{"formula": "amorphous Ga-Zn oxide (Ga:Zn = 2:1)", "case": "H atom (of a hydroxyl; nearest O at 1.000 and 1.60 Å; its O has Ga at 1.90 Å (which has 4 O), Zn at 2.11 Å (5 O), Zn at 2.14 Å (5 O)) at interstitial H (charge +1; as a hydroxyl; nearest metals Ga at 2.3 Å, Zn at 2.4 Å, Ga at 2.5 Å, Ga at 2.5 Å and Zn at 2.6 Å)", "xc": "LAK on r2SCAN geometries", "remark": "such values missed their lab check, which had only other elements; a learned potential made the glass", "nuclear quadrupole coupling constant C_Q of ²H [MHz]": 0.184, "η (EFG)": 0.14}
{"formula": "a shorted capacitor of polar (Pca21) Hf0.5Zr0.5O2 (001) between Mo(110) electrodes", "case": "8 cation planes thick, ordered alloy, bcc Mo strained to fit the film, abrupt single-domain model, polarization counted from cubic fluorite, with 1/2 O added and 1/2 H added for each outermost cation at its top interface, polarized away from the top interface", "xc": "RPBE on r2SCAN+rVV10 geometries", "remark": "not checked against measurements", "Ez in the film (+z along the out-of-plane polarization) [MV/cm]": -1.3}
{"formula": "amorphous oxide with a metal composition of In:Ga:Zn = 3:1:1", "case": "O atom (bonded to 2 In and 1 Ga at 1.85 to 2.14 Å), pristine, quenched model 5", "xc": "r2SCAN with semicore states", "remark": "such values missed their lab check; a learned potential made the glass", "NQCC C_Q for ¹⁷O [MHz]": 5.14}
{"formula": "amorphous oxide with a metal composition of In:Ga:Zn = 2:3:1", "case": "In atom (bonded to 6 O; 2.66 Å from the defect) at interstitial H (charge -1; as a hydroxyl; nearest metals Ga at 2.5 Å, In at 2.7 Å, Ga at 2.9 Å, In at 2.9 Å and Ga at 3.1 Å)", "xc": "r2SCAN", "remark": "such values missed their lab check, which had only other elements; a learned potential made the glass; metals trap two of the electrons, and in HSE06 such forms are almost never as stable as charge +1", "¹¹⁵In nuclear quadrupole coupling constant (C_Q) [MHz]": -184, "η (EFG)": 0.60}
{"formula": "zincblende gallium arsenide", "case": "complex of antisite Ga on the As sublattice and O at the As position, charge +1, C1 symmetry, local vibrational mode: the 2nd highest of 2", "xc": "r2SCAN", "remark": "the ground state's spin is unsure; the cell may be too small", "fraction of the mode's kinetic energy localized on the defect's O atom": 0.92, "kinetic energy fraction of the mode localized on a Ga neighbor at 2.01 Å from the defect O": 0.03, "kinetic energy fraction of the mode localized on a Ga neighbor at 1.99 Å from the defect O": 0.03, "displacement angle θ relative to ⟨110⟩ (defect O) [degrees]": 10}
{"formula": "(001)-oriented polar orthorhombic Hf0.5Zr0.5O2 film (space group Pca2_1) between two short-circuited CoAl(110) electrodes", "case": "8 cation planes thick, ordered alloy, CsCl-type CoAl strained to fit the film, abrupt single-domain model, polarization counted from cubic fluorite, polarized from bottom to top, with one O vacancy in the outermost layer at the top interface, one per 79 Å², neutral cell, planes counted from the interface that the polarization points away from", "xc": "r2SCAN+rVV10", "remark": "not checked against measurements; the electrode is strained by up to 6.9%; the defect may be spread over several sites", "average Bader charge of the cations in cation plane 7 [e]": 2.66, "average Bader charge of the cations in cation plane 8 [e]": 2.32}
{"formula": "single Mo adatom on Zr-substituted Al(111) (Zr in 1/4 of the top layer)", "xc": "r2SCAN+rVV10", "remark": "the adatom is metastable, as it's lower once it enters or rearranges the surface; functionals disagree on its spin; the added element's arrangement is assumed", "shortest adatom–Al bond length at the global-minimum site [Å]": 2.62, "vertical distance above the outermost atom of the clean surface, at the minimum-energy site [Å]": 1.73, "Hirshfeld spin moment (absolute value) of the adsorbed atom at its global-minimum adsorption site [μB]": 3.74}
{"formula": "Hf(NEtMe)4 adsorbed on bare MgO(100)", "case": "molecular adsorption, coverage 0.71 nm⁻²", "xc": "r2SCAN+rVV10", "remark": "not checked against measurements", "adsorbate binding energy Eb (more negative = stronger binding) [eV]": -1.77}